First-principles data

When LiHP$_{2}$O$_{6}$ (R32, #155) is calculated with PBE+D3, the conduction-band effective mass is 0.37 m_e.
We ran LDA (VWN) on 3R-MoSe$_{2}$ (-0.75% biaxial strain parallel to (0001)) and found that its conduction-band effective mass is 0.51 m_e. As measured, MoSe2 (P63/mmc) has an electron mass of 0.8 m_e (monolayer).
When WMoO6 (Amm2) (+3.38% shear strain between [010] and [001]) is calculated with r2SCAN+rVV10 (remark: doubtful), the conduction-band effective mass is 0.46 m_e.
We ran GFN1-xTB (tight binding) on anatase TiO2 (I41/amd) (-3% biaxial strain in the (100) plane) (remark: doubtful) and found that its conduction-band effective mass is 1.07 m_e. In the lab, unstrained TiO2 (anatase, I41/amd) shows an electron mass of 1 m_e (single crystal).